Simulation summary

HSE06 ΔSCF on r2SCAN+rVV10 geometries predicts that a surface Ti atom (bonded to 6 O; 1.5 Å below the adsorbate-free surface's top heavy atom) beside intact adsorbed ClF3 on hydroxylated anatase TiO2(001), with 4.7 terminal OH per nm² (coverage 0.78 per nm²) (remark: its lab check passed, but had no case like this; the real surface's full reconstruction is left out; partly dissociated, with a bond stretched by over 18%; its calibration, in a metal, may not carry over; less sure for a transition metal in a compound) has a Ti 2p3/2 BE (vs. E_vac of the adsorbate-free surface, one-point calibration to experiment) of 463.73 eV.
LAK on r2SCAN geometries predicts that an O atom (bonded to 4 Zn at 1.96 to 2.03 Å) in a-GaZnO (Ga:Zn = 1:5) (quenched structure 5, no defects) (remark: such values missed their lab check; a learned potential made the glass) has an electric quadrupole coupling constant C_Q of the O-17 nucleus of -1.69 MHz.
LAK on r2SCAN geometries gives an O atom (bonded to 3 Ga at 1.87 to 1.93 Å) in Ga₂O₃ with an amorphous structure (quenched structure 7, no defects) (remark: such values missed their lab check; a learned potential made the glass) an electric quadrupole coupling constant C_Q of the O-17 nucleus of 4.86 MHz.
LAK on r2SCAN geometries predicts that an O atom (bonded to 3 In; 3.70 Å from the defect) at an O vacancy holding two H (charge +2; as one H on metal and a hydroxyl; the missing O was bonded to 4 In; nearest metals In at 2.1 Å, In at 2.3 Å, In at 2.3 Å, In at 2.7 Å and Zn at 3.7 Å) in a-InZnO (In:Zn = 2:1) (remark: such values missed their lab check; a learned potential made the glass) has an electric quadrupole coupling constant C_Q of the O-17 nucleus of 5.09 MHz.
r²SCAN gives Mg/Hf co-substituted wurtzite-type AlN with cation fractions x_Mg = 25% and x_Hf = 25% and the dopants successively filling adjacent cation planes normal to [0001] (no external stress, supercell composition Al₂₄Mg₁₂Hf₁₂N₄₈) (remark: not checked against measurements) an a lattice parameter of 3.269 Å and a c-axis lattice parameter of 5.241 Å.
ωB97X-D3(BJ) predicts that the gas-phase abstraction RuCl2(CO)3 + CH3 → RuCl(CO)3 + CH3Cl has a reaction entropy change ΔS at 298 K and a pressure of 1 bar of 12.3 J/(mol K) and a zero-point vibrational energy contribution to the heat of reaction of 15.1 kJ/mol.
HISS predicts that hydrogen interstitial defect in amorphous In-Si-Zn oxide of metal composition In:Si:Zn = 3:1:2 (avg. over sites) (remark: a learned potential made the glass; not checked against measurements; in r2SCAN it would probably ionise first at some sites; a larger cell would probably lower r2SCAN's barrier at some sites) has a lowest elementary-step barrier for H leaving a metal to become a hydroxyl, charge -1 of 1.25 eV.
HISS gives interstitial O near the GeO₂/Ge(001) interface (position 0.6 Å into a-GeO₂ from interface 1, 2 Ge nearest neighbours at charge 0, 2 Ge nearest neighbours at charge -2, EF at the top of the Ge valence band, chemical potential set by O₂ molecules) (remark: one site in one model; not checked against measurements) an E_f (q = -2) of 0.22 eV.
r2SCAN+rVV10 gives the tetragonal P42/nmc phase of Hf₀.₅Zr₀.₅O₂ with sulfur on 1.56% of the anion sites (cell and ions relaxed to zero stress, single Hf₁₆Zr₁₆O₆₃S SQS cell) a crystallographic density of 8.173 g cm⁻³ and an effective IR-active phonon frequency of 162 cm^-1.
DD-PBE0 on HSE06 geometries gives S substituting for N complexed with B substituting for Al (SN–BAl) in AlN (charge 0, spin 1/2, about Cs symmetry, nucleus: Al with 4 N at 1.88 to 1.92 Å, 2.49 Å from the atom with the most spin, mean of 2 alike) (remark: this charge is never the stable one; the isotropic part lacks core polarization) an a_iso(²⁷Al) of -9.51 MHz and a b(²⁷Al) = (A∥ − A_iso)/2 of 5.45 MHz.
harmonic transition-state theory on rev-vdW-DF2 predicts that the reaction Ir(hfac)(CO)2* → Ir(CO)2* + hfac* on Ir(111) precovered with 5.6 NH per nm² (1.61 nm² cell, hfac: hexafluoroacetylacetonate) (remark: this method missed its lab check on clean surfaces' barriers; the layer has a lower arrangement that the search missed; the barrier may be too high, as the path starts above the reactants' lowest state; counts from the reactant's rearranged layer; the top may be too high, as its layer is in a higher form than the reactant's; the search may have missed a lower arrangement of the layer; may be too fast, as any rise to the separated fragments isn't counted) has a log10(reaction probability per collision from the gas) at 300 °C, site blocking by the layer ignored of 0.0.
r2SCAN+rVV10 predicts that free-standing graphene with a four-atom hole (one C and its three neighbours) whose 6 rim atoms each carry one H (in a periodic sheet of 74 atoms) has a total magnetic moment of 2 Bohr magnetons, a radius of the widest straight channel through the sheet (to the nuclei) of 1.65 Å, an out-of-plane buckling of 1.88 Å and a largest displacement of an atom as the defect relaxes of 1.59 Å.
r2SCAN with semicore states gives an O atom (bonded to 3 Ga at 1.79 to 1.94 Å) in a-InGaO (In:Ga = 2:1) (quenched structure 7, no defects) (remark: such values missed their lab check; a learned potential made the glass) an electric quadrupole coupling constant C_Q of the O-17 nucleus of 5.42 MHz.
HSE06 predicts that La substituting for Hf complexed with C substituting for O (LaHf–CO) in m-HfO₂ (charge-state-specific ground-state geometry) (remark: the supercell may bias an open shell's anisotropy; not checked against measurements) has a CTL (0/-1) referenced to the valence band edge, cell volume changed hydrostatically by -1.5% of 3.234 eV, a CTL (0/-1) referenced to the valence band edge, cell volume changed hydrostatically by +1.5% of 3.278 eV, a defect level E(0/-1) − Ev, (001) biaxial strain of +2% of 3.191 eV, a defect level E(0/-1) − Ev, uniaxially stressed along [100] to -1% strain of 3.253 eV and a defect level E(0/-1) − Ev, uniaxially stressed along [100] to +1% strain of 3.246 eV.
ωB97M-V/SMD//B3LYP-D4 with no outer waters predicts that the formation of [Ge(C₂H₂O₃)(OH)₄]²⁻ and 2 H₂O from [Ge(OH)₆]²⁻ and C₂H₄O₃ in aqueous solution (ligand, in any protonation state: glycolate) (remark: not checked against measurements, and ωB97M-V/SMD's mean absolute error on binding constants is 9.3 log units) has a decimal logarithm of the equilibrium constant K at 25 °C of 15.6 and a ΔrG⦵(25 °C) of -88.9 kJ/mol.
PBEsol at r2SCAN's lattice gives an interstitial H atom complexed with Li substituting for Zn (Hᵢ–Li_{Zn}) in ZnSe (charge 0, C3v symmetry, local vibrational mode: the highest of 3, mainly a stretch of Se-H) (remark: the cell may be too small) an ω_harm (64-site cell, 1 k-point) of 2201 cm^-1.
PBEsol on HSE06 geometries predicts that an interstitial Ni atom complexed with substitutional Se (Niᵢ–Se_{Si}) in Si (charge +1, spin 1/2, about Cs symmetry, nucleus: Se with 1 Ni at 2.43 Å and 4 Si at 2.46 to 2.68 Å, part of the defect, 2.49 Å from the atom with the most spin) (remark: probably depends on the cell's size) has a Voronoi atomic spin population ρ of 0.051 electrons.
r²SCAN predicts that interstitial C (Cᵢ) diffusion in CoTi (Pm3̄m) (highest-energy transition state of 3D migration, C with 3 Co and 4 Ti neighbors, host Co off-site) (remark: run without spin, though r2SCAN and PBEsol would make the crystal ferromagnetic; rough, from a coarse k-mesh) has an Ω_rel of 12.8 Å3.
optB88-vdW//rev-vdW-DF2 gives the reaction (EtCp)* → cyclo[C(CHCH3)CHCHCHCH]* + H* on Ni/Si-terminated NiSi(010) (axes b < a < c) (remark: the same calculation in rev-vdW-DF2 missed its lab check) an activation energy (Ea) relative to the adsorbed reactant state of 0.73 eV.
r2SCAN+rVV10 on rev-vdW-DF2 geometries predicts that an ordered monolayer of the sulfonic acid C10H5F17O3S (R-SO3H → RSO3* + H*, R = 1H,1H,2H,2H-perfluorodecyl, H* on a surface anion) on clean rutile SnO₂ (110) surface (2.33 molecules per square nanometre, with 1 in the computational cell) (remark: not checked against measurements; sensitive to the slab's thickness) has an energy change per molecule on reaction of the gas with the uncoated surface (negative if energy is released) of -4.25 eV.
HSE06 gives Hf substituting for Zr complexed with F substituting for O (HfZr–FO) in monoclinic ZrO₂ (P2₁/c) (0 charge state, spin-1/2, at the O site with 3 Zr neighbors at an average distance of 2.09 Å, near-C1 symmetry) a total net spin on fluorine atoms of 0.05 electrons, a total net spin on hafnium atoms of 0.00 electrons, a total net spin on oxygen atoms of 0.26 electrons and a total net spin on zirconium atoms of 0.69 electrons.
r2SCAN ΔSCF gives Cl substituting for C complexed with As substituting for Si (ClC–AsSi) in 4H-SiC (4H polytype, charge +2, on the Si site with 4 C at 1.89 to 1.90 Å and the C site with 4 Si at 1.89 Å, atom: C with 3 Si at 1.88 to 1.91 Å and 1 As at 1.91 Å, 1.9 Å from the defect) (remark: such values missed their lab check) a C 1s binding energy shift with respect to the corresponding site in the pristine bulk of 1.20 eV, a ΔEB(C 1s) relative to the perfect-crystal C site average of 1.18 eV, an initial-state term of ΔEB(C 1s) (defective minus perfect crystal, same site) of 1.44 eV and a ΔEB(C 1s) due to final-state effects (vs. the same site in the pristine host) of -0.24 eV.
r2SCAN on HSE06 geometries gives Cd substituting for Si (CdSi) in quartz (SiO₂) (P3₂21) (charge +1, spin 3/2, about C1 symmetry, nucleus: Si with 4 O at 1.60 to 1.67 Å, 1.67 Å from the atom with the most spin) (remark: a lower, rearranged state exists) a Voronoi atomic spin population ρ of 0.000 electrons.
HSE06 on r2SCAN+rVV10 geometries predicts that 2H-MoSe2 (P63/mmc) with Sb on 6.25% of the Se sites (2.0×10²¹ cm⁻³) (bulk layered crystal, periodic array of neutral dopants, at the undoped r2SCAN+rVV10 lattice, no spin-orbit coupling) (remark: not checked against measurements) has a separation above the conduction band edge of the valley at 0.25 of the way from K to H, undoped host of 0.171 eV, a change in the conduction valley energy at 0.25 of the K→H path relative to the band edge due to doping of 0.087 eV and an E_VBM − Ev(K) in the undoped host of 0.274 eV.
G0W0@ωB97X-D3(BJ)//ωB97X-D3(BJ) predicts that gaseous NHEt (name: ethylaminyl radical) (remark: not checked against measurements) has an ionisation energy of occupied level 13, counted from the highest, degenerate levels grouped of 28.1 eV.
rev-vdW-DF2 gives the reaction Mo(CH2CHCH2)Cp(CO)2* → Mo(cyclo[CCHCHCHCH])(CH2CHCH2)(CO)2* + H* on Mo(321) precovered with 1.8 (Cp) per nm² (cell cross-section 1.67 nm^2) (remark: this method missed its lab check on clean surfaces' barriers) a transition-state energy referenced to the vapour-phase reactant of -4.19 eV.
r2SCAN+rVV10 gives the ZrB₂(0001)/w-Al₀.₇₅Y₀.₂₅N(0001)/ZrB₂(0001) junction in short circuit with B termination of both electrodes (thickness 8 cation planes, zigzag-chain ordered alloy (minority cation), AlB₂-type ZrB₂ electrodes strained to the film's lattice, abrupt monodomain model, planes counted from the electrode P points away from) (remark: not checked against measurements; the electrode is strained by up to 5.6%) a DOS(EF) of cation plane 1 of 0.0094 per eV per cation, a DOS(EF) of cation plane 2 of 0.00047 per eV per cation, a DOS(EF) of cation plane 3 of 4.7e-05 per eV per cation, a DOS(EF) of cation plane 4 of 2.2e-05 per eV per cation, a DOS(EF) of cation plane 5 of 9.7e-05 per eV per cation and a DOS(EF) of cation plane 6 of 0.00048 per eV per cation.
HSE06 gives N on O's site next to Sc on Mg's site in MgO (Fm-3m) (in its lowest form at each charge) (remark: the pair may not be bound; not checked against measurements) a relaxation volume in charge state +2 with the Fermi level at the valence band maximum of 10.7 Å3 and a relaxation volume ΔV_rel of the +2 charge state, Fermi energy at the conduction band edge of 31.3 Å3.
optB86b-vdW on r2SCAN geometries predicts that Pd on N's site in MoN (Pnma) (rich limits set by the pure elements or spontaneous vacancies, ignoring other compounds) (remark: not checked against measurements; the perfect host can distort, which makes this less sure) has a solution energy of Pd under Mo-rich conditions, relative to bulk Pd of 4.66 eV and a solution energy of Pd under N-rich conditions, relative to bulk Pd of 5.73 eV.
HSE06 ΔSCF gives an O atom (bonded to 1 H at 0.96 Å, 1 Si at 1.69 Å and 1 Hf at 2.40 Å; bonded to the added H; 1.0 Å into the amorphous SiO2 from the interface) at an O vacancy with added 2 H (charge +4; 0.5 Å into the amorphous SiO2 from the interface) in a stack of monoclinic HfO2(001) on amorphous SiO2 (remark: atoms' shifts narrowly missed their lab check; one small model of the interface; atoms move off their sites; the passivant doesn't stay bonded at the defect; includes this model's interface dipole) a shift in the oxygen 1s binding energy from its average in the interior of the monoclinic HfO₂ in the structure without the defect of 4.57 eV.
r2SCAN with semicore states gives an O atom (bonded to 1 Ga and 3 Zn at 1.91 to 2.17 Å) in amorphous Ga-Zn oxide (Ga:Zn = 1:1) (defect-free, quenched sample 8) (remark: such values missed their lab check; a learned potential made the glass) an electric quadrupole coupling constant C_Q of the O-17 nucleus of -2.86 MHz.
r2SCAN+rVV10 gives a 5-atom Fe cluster on monolayer WS2 (lowest form found, unreacted with the surface) (remark: this method missed its lab check; rests on an intact structure that is metastable against reacting with the surface) a dissociation energy into adsorbed 3-atom and 2-atom clusters of 2.88 eV.